Simulation summary

a-SiO2 slab with 4.1 surface OH per nm², reaction [C5H7O2]* + MoO2Cl2 → Cl* + [C5H7O2]MoO2Cl* at a full inhibitor layer of acetylacetone (enol) (bound by Hacac → C5H7O2* + H*; 0.7 per nm²), 1.45 nm² cell by optB88-vdW//r²SCAN+rVV10 (remark: not checked against measurements; one patch of a glass that a learned potential made; the slab has a lower form) => transition-state energy (relative to the separated reactants) 0.40 eV, activation barrier (from the adsorbed state) 1.45 eV, reaction energy (from the separated reactants to the adsorbed products) 0.36 eV